Calculated properties

Crystal & Space group & System & Method & Remark & Result \\
\hline
clean m-HfO$_{2}$(-111) & - & surface Hf atom (bonded to 6 O, and to N of the adsorbate; 1.3 Å below the adsorbate-free surface's top heavy atom) beside reacted trisilylamine (split into SiH3 (on O) and H6NSi2 (on Hf)), θ = 0.76 nm⁻² & r2SCAN on r2SCAN+rVV10 geometries & other products may be lower & ground-state Bader charge of Hf 2.62 e; Q$_{Bader}$ of Hf (final state, incl. core-hole charge) 2.75 e \\
HfZrO4 & Pc & C on O's site next to interstitial H, polar orthorhombic phase, Hf and Zr in alternate (001) planes, charge -1, on the O site with 2 Hf at 2.12 to 2.24 Å and 2 Zr at 2.15 to 2.26 Å & r²SCAN & - & Bader charge on a single Hf atom at 2.1 Å from the defect centre 2.55 e; Zr Bader charge averaged over 2 atoms located 2.2 Å from the center of the defect 2.54 e; Bader charge on a single O atom at 2.3 Å from the defect centre -1.33 e; Bader charge on a single O atom at 2.4 Å from the defect centre -1.34 e; O Bader charge averaged over 2 atoms located 2.6 Å from the center of the defect -1.33 e; Bader charge on a single Hf atom at 2.8 Å from the defect centre 2.60 e \\
amorphous SiO$_{2}$ surface with OH at an areal density of 4.1 nm⁻² & - & Hf atom (bonded to 4 I, and to 2 O of the surface) of intact adsorbed HfI4, θ = 0.69 nm⁻² & r2SCAN on r2SCAN+rVV10 geometries & one small patch, and a learned potential made the glass; the surface is metastable, as it has a lower form & ground-state Bader charge of Hf 2.15 e; Q$_{Bader}$ of Hf (final state, incl. core-hole charge) 1.95 e; Bader electrons gained by the adsorbate upon core-hole creation (overestimates the charge transfer) 0.14 \\
clean Si(100)-p(2×2) with buckled dimers & - & Hf atom (in Cl2Hf; bonded to 2 Cl, and to 3 Si of the surface) of reacted HfCl4 (split into Cl2Hf (on Si) and 2 × Cl (on Si)), θ = 0.85 nm⁻² & r2SCAN on r2SCAN+rVV10 geometries & other products may be lower; less sure, as electrons probably drifted into a level that the hole pulls down & Q$_{Bader}$ of Hf (final state, incl. core-hole charge) 1.54 e; Bader electrons gained by the adsorbate upon core-hole creation (overestimates the charge transfer) 0.96 \\
β-Si3N4(0001) with 6.0 NH2 and 6.0 NH per nm² & - & Hf atom (in C2H11AlHfN3; bonded to 3 N, and to 4 N of the surface) of the adsorbed product of the step Hf-N-H* + AlMe3 → Hf-N-AlMe2* + CH4 (earlier: HfCl4 binds at N-H and loses Cl as HCl, then NH3 replaces the grafted group's Cl with NH2, releasing HCl (three times)), coverage 0.67 per nm² & r2SCAN on r2SCAN+rVV10 geometries & the product may have lower forms & ground-state Bader charge of Hf 2.45 e; Q$_{Bader}$ of Hf (final state, incl. core-hole charge) 2.49 e; Bader electrons gained by the adsorbate upon core-hole creation (overestimates the charge transfer) 0.43 \\
cubic Cu & Fm-3m & (111) cleavage with Hf replacing Cu atoms at the fracture plane, 1 Hf per 4 primitive in-plane unit cells (planar density 4.52 × 10¹⁴ cm⁻²), electrically neutral cell, cleaved between layers initially 2.06 Å apart, Hf on the relaxed fracture surface & r²SCAN & - & partial charge on hafnium from Bader analysis 1.38 e; d$_{min}$(Hf-Cu) 2.58 angstrom; signed perpendicular distance Δz of Hf above the outermost atom of the host 0.52 angstrom \\